Computed values

compound & space group & functional & result \\
\hline
Tl2AgInBr6 & P21/c & r2SCAN+rVV10 & energy above hull 3 meV/atom; cohesive energy 2.82 eV/atom; density 6.11 g/cm³; formation energy with spin-orbit coupling -0.843 eV/atom \\
BaAuZn$_3$ & No. 107 & r2SCAN meta-GGA & permittivity at 633 nm (ε1) -11; permittivity at 633 nm (ε2) 20 \\